A Ga atom (neighbours O at 1.88, 1.91 and 1.96 Å; H at 1.67 and 1.77 Å; nearest metal Zn at 3.04 Å; 1.67 Å from the defect) at an O vacancy holding two H (charge 0; as two H on metals; the missing O was bonded to 3 In and 1 Ga; nearest metals Ga at 1.7 Å, In at 2.1 Å, In at 2.3 Å, In at 2.6 Å and Zn at 3.4 Å) in amorphous InGaZnO4 was studied in DFT-r2SCAN (remark: such values missed their lab check; a learned potential made the glass), where its ⁷¹Ga quadrupole coupling constant (C_Q) equals 19.3 MHz and its quadrupolar asymmetry parameter ηQ equals 0.40. A Ga atom (with a share of the trapped electrons; neighbours O at 1.85, 1.93 and 1.99 Å; nearest metal Ga at 2.47 Å; 1.46 Å from the defect) at an O vacancy holding one H (charge -1; as H on metal; the missing O was bonded to 4 Ga; nearest metals Ga at 1.2 Å, Ga at 1.5 Å, Ga at 3.2 Å, Ga at 3.4 Å and Ga at 3.4 Å) in amorphous Ga2O3 was studied in HSE06 on r²SCAN geometries (remark: such values missed their lab check; a learned potential made the glass; metals trap two of the electrons, and in HSE06 such forms are almost never as stable as charge +1), where its ⁷¹Ga quadrupole coupling constant (C_Q) equals 26.1 MHz and its quadrupolar asymmetry parameter ηQ equals 0.46. Within DFT-r2SCAN, a Ga atom (bonded to 4 O at 1.85 to 1.89 Å) in amorphous mixed oxide of indium, gallium and zinc in the atomic proportions 2:1:1 (defect-free, quenched sample 3) (remark: such values missed their lab check; a learned potential made the glass) is found to have a ⁷¹Ga quadrupole coupling constant (C_Q) of -8.4 MHz and a quadrupolar asymmetry parameter ηQ of 0.18. A Ga atom (bonded to 5 O; 3.78 Å from the defect) at interstitial H (charge -1; as H on metal; nearest metals Ga at 1.6 Å, Ga at 2.4 Å, Zn at 2.4 Å, Ga at 2.8 Å and Zn at 2.9 Å) in amorphous mixed oxide of indium, gallium and zinc in the atomic proportions 1:3:2 was studied in DFT-r2SCAN (remark: such values missed their lab check; a learned potential made the glass; usually not the lowest form at this charge; includes a lasting rearrangement of the glass), where its ⁷¹Ga quadrupole coupling constant (C_Q) equals 25.5 MHz and its quadrupolar asymmetry parameter ηQ equals 0.20. A Ga atom (bonded to 4 O at 1.79 to 1.94 Å) in amorphous mixed oxide of indium, gallium and zinc in the atomic proportions 2:2:1 (defect-free, quenched sample 1) was studied in DFT-r2SCAN (remark: such values missed their lab check; a learned potential made the glass), where its ⁷¹Ga quadrupole coupling constant (C_Q) equals 21.5 MHz and its quadrupolar asymmetry parameter ηQ equals 0.43. A Ga atom (bonded to 4 O; 3.56 Å from the defect) at interstitial H (charge -1; as H on metal; nearest metals Zn at 1.7 Å, In at 2.0 Å, Zn at 2.4 Å, Zn at 3.1 Å and Ga at 3.3 Å) in amorphous In-Ga-Zn oxide (In:Ga:Zn = 1:1:4) was studied in DFT-r2SCAN (remark: such values missed their lab check; a learned potential made the glass; usually not the lowest form at this charge), where its ⁷¹Ga quadrupole coupling constant (C_Q) equals 21.7 MHz and its quadrupolar asymmetry parameter ηQ equals 0.40. Within DFT-r2SCAN, a Ga atom (bonded to 5 O; 2.95 Å from the defect) at an O vacancy holding two H (charge 0; as two H on metals; the missing O was bonded to 3 In and 1 Zn; nearest metals Zn at 2.1 Å, In at 2.2 Å, In at 2.3 Å, In at 2.5 Å and Zn at 3.1 Å) in amorphous mixed oxide of indium, gallium and zinc in the atomic proportions 4:2:3 (remark: such values missed their lab check; a learned potential made the glass) is found to have a ⁷¹Ga quadrupole coupling constant (C_Q) of 13.1 MHz and a quadrupolar asymmetry parameter ηQ of 0.28. Within LAK on r²SCAN geometries, a Ga atom (bonded to 4 O; 3.17 Å from the defect) at an O vacancy holding one H (charge -1; as H on metal; the missing O was bonded to 2 In and 1 Ga; nearest metals In at 1.8 Å, In at 2.2 Å, Ga at 2.9 Å, Ga at 3.2 Å and Ga at 3.2 Å) in amorphous In-Ga oxide (In:Ga = 2:1) (remark: such values missed their lab check; a learned potential made the glass; it may ionize in a larger cell; metals trap two of the electrons, and in HSE06 such forms are almost never as stable as charge +1) is found to have a ⁷¹Ga quadrupole coupling constant (C_Q) of 27.1 MHz. A Ga atom (bonded to 5 O; 3.63 Å from the defect) at an O vacancy (charge 0; the missing O was bonded to 1 Ga and 3 Zn; nearest metals Zn at 1.5 Å, Zn at 1.6 Å, Zn at 1.6 Å, Ga at 2.7 Å and In at 3.5 Å) in amorphous mixed oxide of indium, gallium and zinc in the atomic proportions 1:2:1 was studied in LAK on r²SCAN geometries (remark: such values missed their lab check; a learned potential made the glass; the sign means little, as η is near 1), where its ⁷¹Ga quadrupole coupling constant (C_Q) equals 8.5 MHz. Within HSE06 on r²SCAN geometries, a Ga atom (bonded to 4 O; 2.77 Å from the defect) at interstitial H (charge +1; as a hydroxyl; nearest metals Ga at 2.5 Å, Ga at 2.5 Å, Ga at 2.7 Å, Ga at 2.8 Å and Ga at 3.1 Å) in a-In-Ga-O (cation ratio In:Ga = 1:5) (remark: such values missed their lab check; a learned potential made the glass) is found to have a ⁷¹Ga quadrupole coupling constant (C_Q) of -14.9 MHz. A Ga atom (with a share of the trapped electrons; neighbours O at 1.91, 1.96 and 1.99 Å; nearest metal Ga at 2.80 Å; 1.75 Å from the defect) at an O vacancy (charge 0; the missing O was bonded to 2 Ga and 2 Zn; nearest metals Ga at 1.5 Å, Ga at 1.7 Å, Zn at 2.5 Å, Zn at 2.6 Å and Ga at 3.3 Å) in amorphous Ga-Zn oxide (Ga:Zn = 5:1) was studied in DFT-r2SCAN (remark: such values missed their lab check; a learned potential made the glass), where its ⁷¹Ga quadrupole coupling constant (C_Q) equals -24.7 MHz and its quadrupolar asymmetry parameter ηQ equals 0.60. A Ga atom (bonded to 4 O at 1.84 to 1.86 Å) in amorphous Ga-Zn oxide (Ga:Zn = 1:2) (defect-free, quenched sample 1) was studied in HSE06 on r²SCAN geometries (remark: such values missed their lab check; a learned potential made the glass), where its ⁷¹Ga quadrupole coupling constant (C_Q) equals 9.8 MHz.